First-principles data

Task: estimate the DFT (PBEsol) result for the band of the In-O stretch of O bonded to Hf and In (one mode per cell) at the reacting site after the step Hf-O-H* + InMe3 → Hf-O-InMe2* + CH4 (earlier: HfCl4 binds at O-H and loses Cl as HCl, then H2O replaces the grafted group's Cl with OH, releasing HCl (three times)) on α-cristobalite SiO2(101) slab bearing 4.9 single silanols (≡Si-OH) per square nanometer of surface (simulation cell of 1.6 nm²) (remark: such values missed their lab check in r2SCAN+rVV10; noisy force constants; the product may have lower forms; less sure, as it couples to atoms that were held).
Answer: harmonic wavenumber 441 1/cm